{"formula": "GeSi3O8", "sg": "P3, No. 143", "case": "uniaxially strained by +1.6% along [0001], zero transverse strain", "xc": "PBE+D3(BJ)", "mean electron effective mass [m_e]": 0.62}
{"formula": "Cs2Sn2Cl3I3", "sg": "P-4m2, No. 115", "xc": "r²SCAN", "mean electron effective mass [m_e]": 0.12}
{"formula": "Hf2ZrSnO8", "sg": "P1", "case": "+2.4% uniaxial strain along [001], other dimensions held", "xc": "GGA-PBEsol", "mean electron effective mass [m_e]": 1.34}
{"formula": "MgCd2Se2Te", "sg": "P3m1, No. 156", "xc": "GGA-PBEsol", "mean electron effective mass [m_e]": 0.08}